First-principles data

An H atom (of a hydroxyl; nearest O at 1.005 and 1.69 Å; its O has Ga at 1.90 Å (which has 4 O), Zn at 2.08 Å (4 O), Zn at 2.18 Å (4 O)) at interstitial H (charge -1; as a hydroxyl; nearest metals Ga at 2.3 Å, Zn at 2.4 Å, Zn at 2.7 Å, Zn at 2.8 Å and In at 3.0 Å) in amorphous In-Ga-Zn oxide (In:Ga:Zn = 1:3:6) was studied in r2SCAN (remark: such values missed their lab check, which had only other elements; a learned potential made the glass; metals trap two of the electrons, and in HSE06 such forms are almost never as stable as charge +1), where its C_Q (e²qQ/h) of ²H equals 0.185 MHz and its quadrupolar asymmetry parameter ηQ equals 0.09. The reaction O-H* + MoO2Cl2 → O-MoO2Cl* + HCl at a full inhibitor layer of trimethoxy(propyl)silane (bound by Si(nPr)(OMe)3 + H* → SiC5H13O2* + CH4O; 2.5 per nm²), less one molecule per cell, on amorphous HfO2 with 6.7×10¹⁴ OH/cm² (1.19 nm² cell, gas at 10 Pa) was studied in transition-state theory on r²SCAN+rVV10 (remark: not checked against measurements; an unconfirmed saddle; one patch of a glass that a learned potential made; the separated products may be too high; with estimated vibrations), where its log10 of the site-normalised net rate (s⁻¹) at 250 °C, parallel reactions not considered equals 4.2, its log10 of the site-normalised net rate (s⁻¹) at 400 °C, parallel reactions not considered equals 4.1 and its log10 of the site-normalised net rate (s⁻¹) at 550 °C, parallel reactions not considered equals 3.9. Within LDA, polar orthorhombic (Pca21) HfO2 with Sn on 6.25% of the cation sites (stress-free, one quasi-random Hf30Sn2O64 cell, lowest unconstrained path found for polarization reversal in 32 formula units) (remark: not checked against measurements) is found to have a ΔEsw (switching barrier) of 59.1 meV per formula unit. The recoil ejection of SiF3 from the surface of dimerized Si0.5Ge0.5(100) (2×1) precovered with one H per dimer atom and loaded with an additional 3.3 HF per nm² (kick along the outward normal to the group SiF3 as a whole, which has 1 Si-Ge bond to the surface and whose Si lies 1.40 Å below the highest atom, 1.22 nm² cell at 0 K, one trajectory after a recoil of 4.517 eV) was studied in r²SCAN molecular dynamics, where its pull-back force on SiF3 at 16.3 fs equals 1.73 eV/Å, its pull-back force on SiF3 at 34.3 fs equals 1.92 eV/Å, its pull-back force on SiF3 at 55.3 fs equals 1.77 eV/Å, its pull-back force on SiF3 at 80.8 fs equals 1.52 eV/Å, its pull-back force on SiF3 at 115.3 fs equals 0.94 eV/Å and its pull-back force on SiF3 at 164.8 fs equals 0.25 eV/Å. an isolated pair of neutral Sc atoms (lowest electronic state found, relative to the separate atoms) was studied in scalar-relativistic Hartree-Fock (remark: not checked against measurements), where its E_int at R = 0.2 Å equals 8492.3 eV, its E_int at R = 0.25 Å equals 5386.8 eV, its E_int at R = 0.3 Å equals 3539.8 eV, its E_int at R = 0.35 Å equals 2419.3 eV, its E_int at R = 0.4 Å equals 1697.6 eV and its E_int at R = 0.45 Å equals 1226.0 eV. Within LAK, V_O defect in a stack of a-Al2O3 sandwiched between Mo(110) electrodes (1.1 Å from the electrode's outer plane at interface 1, at a site bonded to 1 Al + 3 Mo, 8.9×10¹³ per cm²) (remark: one site in one model; only its sign was checked against measurements) is found to have a shift of the metal/oxide barrier for electrons (positive toward higher effective work function) of 0.07 eV. [Hf(C6H5O7)(OH)(H2O)3](aq) (distorted capped trigonal prismatic, singlet, ligand bound by 1 alcohol O and 2 carboxyl O, protonated at carboxyl O; ligand, in any protonation state: citrate) was studied in B3LYP-D4/C-PCM with no outer waters, where its highest harmonic vibrational frequency equals 3833 cm^-1. An ordered monolayer of the thiol C12H26S (R-SH → RS* + H*, R = dodecyl, H* on a surface anion) on clean alpha-Al2O3 (0001) (2.56 molecules per nm², 1 per cell) was studied in rev-vdW-DF2 (remark: this kind of calculation missed its lab check; such changes were mostly too negative), where its coating-induced vacuum level shift without band bending equals 0.99 eV. Within HSE06 + transition-state theory with a kT/h prefactor, an O vacancy near the interface of SiO2 on Si0.75Ge0.25(001) strained to Si (0.9 Å into the Si0.75Ge0.25 from interface 1, total charge 0, reaction: Si-Si + H2 → Si-H + H-Si) (remark: one path at one site in one model; the reactants have a lower arrangement; not checked against measurements) is found to have a log10(k_forward [s⁻¹]), ZPE included, at 125 °C of -5.4 and a log10(k_forward [s⁻¹]), ZPE included, at 400 °C of 2.3. a free-standing ZrO2 slab (parent phase: tetragonal P42/nmc, orientation: (112), cation layers: 8) (indexed on a 3.6 × 3.6 × 5.2 Å cell, with 1 × (3 O replaced by 2 N) on each face per 37 Å² cell) was studied in r²SCAN+rVV10 (remark: not checked against measurements; it may have no barrier to the lower form; only metastable), where its average net cation charge from Bader analysis in cation layer 1, counted from the termination with the higher vacuum level equals 2.44 e, its average net cation charge from Bader analysis in cation layer 2, counted from the termination with the higher vacuum level equals 2.58 e, its average net cation charge from Bader analysis in cation layer 3, counted from the termination with the higher vacuum level equals 2.67 e, its average net cation charge from Bader analysis in cation layer 4, counted from the termination with the higher vacuum level equals 2.68 e, its average net cation charge from Bader analysis in cation layer 5, counted from the termination with the higher vacuum level equals 2.69 e and its average net cation charge from Bader analysis in cation layer 6, counted from the termination with the higher vacuum level equals 2.65 e. An O atom (bonded to 1 In and 3 Zn; to 4 Zn without the defect; 3.73 Å from the defect) at an O vacancy (charge 0; the missing O was bonded to 1 In and 3 Zn; nearest metals Zn at 1.4 Å, Zn at 1.8 Å, In at 2.0 Å, Zn at 2.5 Å and Zn at 3.1 Å) in amorphous In-Zn oxide (In:Zn = 1:3) was studied in r2SCAN (remark: such values missed their lab check; a learned potential made the glass; the structure isn't a minimum in HSE06), where its ¹⁷O C_Q equals 3.48 MHz and its quadrupolar asymmetry parameter ηQ equals 0.27. one extra La atom in phosphosilicate glass whose P:Si atomic ratio is 1:8 (charge +1, mean over cells' lowest sites) was studied in r2SCAN (remark: this method missed its lab check; the glass is a bond-switching model), where its dNN of La equals 2.16 Å. perovskite CaTiO3 with 4 La for Ca and 4 Al for Ti in 8 formula units (one quasi-random cell, stress-free, space group P1, pseudocubic axes a ≤ b ≤ c) was studied in PBEsol (remark: the same calculation in r2SCAN+rVV10 missed its lab check; the perovskite cell's tilts and polarity may come from its cation order; the cell is polar, so this may be a frozen ferroelectric's response), where its soft TO mode frequency for E ∥ a equals 172 cm^-1, its soft-mode frequency (E ∥ b) equals 140 cm^-1, its soft-mode frequency ωs in the c direction equals 135 cm^-1, its soft-mode fraction of the ionic dielectric constant along a equals 0.18, its soft-mode fraction of the ionic dielectric tensor component ε_ion,bb equals 0.13 and its fraction of the c-axis ionic permittivity due to the soft mode equals 0.10. The reaction Hf(NMe2)4 → Hf(NMe2)3* + NMe2* (Hf(NMe2)4 = tetrakis(dimethylamido)hafnium) at a full inhibitor layer of pyridine (bound by pyridine → C5H4N* + ½ H2; 4.6 per nm²) on bare (110) face of molybdenum (1.54 nm² cell, gas at 10 Pa) was studied in transition-state theory on optB88-vdW//r²SCAN+rVV10 (remark: not checked against measurements; a higher saddle may lie on the way; with estimated vibrations), where its log10[k(250 °C)/s⁻¹] for the adsorbed precursor state reacting equals -27.8. Within r²SCAN+rVV10, one Ru adatom on Ru(0001) with substitutional Mg at x = 0.25 in the first atomic layer (remark: not checked against measurements; the slab's magnetism may be an artefact; the added element's arrangement is assumed) is found to have a minimum activation energy for surface diffusion by hopping of 1.722 eV and an activation energy for adatom exchange with a surface atom of 2.277 eV. Within PBE0-D3(BJ)/SMD//B3LYP-D4, the aqueous cleavage of the Si-C bond of Si(OH)3-C2H5 (a cluster model of a low-k film, as made or after a plasma) by F⁻ (3 further explicit waters, etchant at 1 mol/L, associative path) (remark: this method missed its lab check) is found to have a relative Gibbs energy of the pre-reactive complex (25 °C, separated reactants as zero) of 14.4 kJ mol⁻¹, a G_rel of the 1st TS (forming Si–F bond, 25 °C, zero at separated reactants) of 62.5 kJ mol⁻¹, a Gibbs free energy of the intermediate (adduct) relative to the separated reactants at 25 °C of 57.0 kJ mol⁻¹, a G(TS2) − ΣG(isolated reactants) for Si–C bond breaking with H transfer at 25 °C of 167.7 kJ mol⁻¹ and a Gibbs free energy of the product complex relative to the separated reactants at 25 °C of -62.5 kJ mol⁻¹. the reaction Rh(CH2CHCH2)(CO)2(g) + 5/2 HCHO(g) → Rh(s) + CH3CHCH2(g) + 9/2 CO(g) + 2 H2(g) was studied in rev-vdW-DF2 (remark: this method missed its lab check, putting depositions too far uphill), where its ΔE_elec of reaction equals 1.70 eV, its reaction Gibbs energy at 200 °C with all gaseous species at partial pressures of 1 bar equals -1.29 eV, its reaction Gibbs energy at 300 °C with all gaseous species at partial pressures of 1 bar equals -1.82 eV and its reaction Gibbs energy at 400 °C with all gaseous species at partial pressures of 1 bar equals -2.34 eV. the pre-reaction complex in the gas-phase reaction of HfCl4 with Si(OH)(CH3)(OSiH3)2 to give Hf(OSi(CH3)(OSiH3)2)Cl3 and HCl (singlet; second reactant: a molecular model of a silanol beside a methyl; surface modeled: a low-k organosilicate) was studied in ωB97X-D3(BJ), where its Hf-Cl bond length (bond that breaks during the reaction) equals 2.43 Å, its Mayer bond order (MBO) of the Hf–Cl bond cleaved during the reaction equals 0.93, its H-O bond length (bond that breaks during the reaction) equals 0.97 Å, its Mayer bond order (MBO) of the H–O bond cleaved during the reaction equals 0.89, its distance between the Hf and O atoms that become bonded in the reaction equals 2.34 Å and its Mayer bond index of the Hf-O bond that the reaction creates equals 0.34. Within r²SCAN+rVV10//rev-vdW-DF2, CH3N(CH3)CH2C(CH3)O(a) → CH3CCH2N(CH3)CH3(a) + O(a) on NiAl(110)-Al/Ni (remark: not checked against measurements) is found to have a ΔE of reaction with adsorbates at infinite separation of -0.22 eV. S on C's site in C in Fd-3m was studied in HSE06, where its ZPL of the conduction-band-to-defect transition (initial charge state +2) equals 2.76 eV, its relaxation energy for electron capture in charge state +2 equals 0.40 eV, its average phonon energy for electron capture in charge state +2 equals 93 meV, its lower bound on the Huang–Rhys factor S for electron capture in charge state +2 equals 4.3, its configuration-coordinate crossing-point barrier for electron capture by the +2 charge state equals 3.51 eV and its PL band maximum ħω_max for radiative capture of a CBM electron in charge state +2 equals 2.36 eV. Within r²SCAN ΔSCF, an O atom (neighbours Zn at 1.88 Å (which has 4 O), Zn at 1.89 Å (3 O), In at 2.18 Å (6 O); 2.64 Å from the defect) at interstitial H (charge -1; as H on metal; nearest metals Ga at 1.6 Å, Zn at 1.8 Å, Zn at 2.9 Å, Zn at 3.2 Å and Zn at 3.3 Å) in amorphous form of InGaZnO4 (remark: not checked against measurements; a learned potential made the glass; the structure isn't a minimum in HSE06; usually not the lowest form at this charge; without the cell's charged background, about 0.2 eV higher per unit of positive charge) is found to have a XPS chemical shift ΔEb of the O 1s level relative to its mean in the defect-free film of -0.81 eV. the gas-phase reaction TiCp2(OiPr)2 → TiCp2(OH)(OiPr) + propene was studied in ωB97M(2)//PBE0-D3(BJ) (remark: not checked against measurements), where its one-step activation enthalpy at 298 K equals 253.9 kJ mol⁻¹. the gas-phase ion-pair formation e⁻ + InCpMe2 → InCpMe⁺ + CH3⁻ + e⁻ was studied in B2GP-PLYP-D3(BJ)//ωB97X-D3(BJ) (remark: not checked against measurements), where its thermochemical threshold at 0 K equals 8.33 eV. Substitutional Bi on the Cu site at the 1/2⟨110⟩ edge dislocation in copper (Cu) in Fm-3m, cubic (Burgers vector 1/2⟨110⟩, line along ⟨112⟩, glide plane (111), one defect per 8.7 Å of line) was studied in PBEsol, where its shortest interatomic distance to Bi in the bulk crystal equals 2.65 Å and its Löwdin partial charge of Bi in bulk material equals -0.74 e. Hf replacing Ti (Hf_{Ti}) in rutile (titanium dioxide) (charge 0, atom: O with 2 Ti at 1.94 to 1.95 Å and 1 Hf at 2.05 Å, 2.1 Å from the defect) was studied in PBEsol ΔSCF on r²SCAN geometries (remark: such values missed their lab check), where its O 1s core-level shift relative to the perfect crystal equals 0.05 eV. Lu-doped wurtzite AlN with Lu on 33.3% of cation sites ((0001) film at +3% biaxial strain, one quasi-random Al32Lu16N48 cell, uniform polarization reversal through the layered hexagonal structure) was studied in HSE06 on r²SCAN+rVV10 geometries (remark: not checked against measurements), where its ΔEsw (switching barrier) equals 171.3 meV per formula unit. the Cl_O defect in a-In-Zn-O (In/Zn = 1/2) (at an O site originally bonded to Zn at 1.92 Å, Zn at 1.99 Å, Zn at 2.08 Å, In at 2.10 Å, Fermi level at the conduction band minimum, against ½Cl2 and ½O2) was studied in HISS (remark: a learned potential made the glass; not checked against measurements; one site in one model; the ion has left its site, so it's more like an interstitial near a neutral vacancy), where its energy of formation for charge state -1 equals 4.22 eV. a pair of neutral P and Cr atoms in vacuum (lowest electronic state found, relative to the separate atoms) was studied in scalar-relativistic r²SCAN (remark: not checked against measurements), where its E_int at R = 1.8 Å equals -1.086 eV and its E_int at R = 2 Å equals -2.113 eV. [GeF4(OH)(H2O)]⁻ + HF = [GeF5(H2O)]⁻ + H2O (aqueous) was studied in ωB97M-V/SMD//B3LYP-D4 with 12 explicit outer waters (remark: not checked against measurements, and ωB97M-V/SMD's mean absolute error on binding constants is 1.8 log units), where its logarithmic equilibrium constant log K at 25 °C equals 4.0 and its ΔG°_rxn(25 °C) equals -22.9 kJ mol⁻¹. Within r²SCAN+rVV10, polar orthorhombic (Pca21) ZrO2 with Ge on 6.25% of the cation sites ((001) film at -3% biaxial strain, one quasi-random Zr30Ge2O64 cell) is found to have an effective coordination number around Ge of 5.7, an average bond length lav of Ge of 1.916 Å, an effective coordination number around Zr of 6.7, an average bond length lav of Zr of 2.119 Å, an effective coordination number around O of 3.3 and an average bond length lav of O of 2.100 Å. An Al atom (bonded to 2 Cl and C, and to 3 Ir of the surface) of intact adsorbed AlMeCl2 on adsorbate-free Ir (111) facet (coverage 0.98 per nm²) was studied in r²SCAN ΔSCF on r²SCAN+rVV10 geometries (remark: its lab check passed, but had no case like this; its calibration, in a metal, may not carry over), where its Al 2p3/2 BE (vs. EF, one-point calibration to experiment) equals 73.54 eV. Within RPBE//rev-vdW-DF2, an adlayer of atomic Pt on Pt(111) (1.29 nm² cell) (remark: not checked against measurements; at best metastable in rev-vdW-DF2; lies above a mixture of thinner and denser layers in rev-vdW-DF2) is found to have an average formation energy per adsorbate with respect to solid Pt, 15.5 adsorbates/nm² of 0.09 eV.